Computed values

compound, space group, theory, modulus of rigidity [GPa], Young modulus [GPa]
cubic Li-Ta-Co compound LiTaCo2, #225, r2SCAN meta-GGA, 75, 192
rhombohedral ordered LiHf0.5Ti0.5IrGe0.5Si0.5, #160, r2SCAN meta-GGA, 85, 219
orthorhombic magnesium aluminum boride (MgAlB6), #64, r2SCAN meta-GGA, 115, 274
tetragonal Fe-In compound FeIn, #123, r2SCAN meta-GGA, 55, 140
orthorhombic molybdenum rhenium boride (MoRe4B3), #63, r2SCAN meta-GGA, 150, 397
monoclinic ZnSi3ON4, #9, r2SCAN meta-GGA, 94, 231
rhombohedral LiSiS, #166, r²SCAN+D4, 33, 83
TiW3Si8, P4/mmm, r2SCAN meta-GGA, 184, 427
rhombohedral Dy-Mg-Cd compound DyMg4Cd3, #166, r2SCAN meta-GGA, 26, 67
rock salt BaPo, -, DFT (PBEsol), 16, 40
tetragonal barium iridium boride (BaIr4B4), #86, r2SCAN meta-GGA, 89, 236
orthorhombic strontium iridium oxide (Sr2IrO4), #64, r2SCAN meta-GGA, 57, 151